DFT results

According to r²SCAN, an As vacancy plus Cl close to the interface between Al$_2$O$_3$ and the cation-terminated (001) face of In$_{0.5}$Ga$_{0.5}$As (2.0 Å from interface 1 into the In$_{0.5}$Ga$_{0.5}$As, whose upper (001) face is cation-terminated and abuts Al$_2$O$_3$) (remark: one site in one model; a metastable level in HSE06; the same calculation in HSE06 missed its lab check) has a defect transition level (+1/0) above E$_V$ of In$_{0.5}$Ga$_{0.5}$As of 0.09 eV.